We ran r2SCAN+rVV10 on CdIn2GeN4 [Pmn21] and found that its bulk modulus B is 154 GPa.

When Ga₂SnBi₂ [I4/mmm] is calculated with r2SCAN+rVV10, the bulk modulus B is 55 GPa.

When Dy₂Pd₂Ga [C2/c] is calculated with r2SCAN, the bulk modulus B is 101 GPa.

When BaNb₂O₆ (barium metaniobate) [Pbam] is calculated with r2SCAN, the bulk modulus B is 129 GPa.

When Sr₄AuZn₃ [P4/mmm] is calculated with r2SCAN, the bulk modulus B is 32 GPa.

We ran r2SCAN on Y₂PtSe [Cmcm] and found that its bulk modulus B is 90 GPa.

We ran r2SCAN on Nb3Bi [Pm-3n] and found that its bulk modulus B is 168 GPa.

We ran r2SCAN+rVV10 on AgI (silver iodide) [P6₃mc] and found that its bulk modulus B is 19 GPa. Experimentally, AgI (phase not stated) has a bulk modulus of 24 GPa.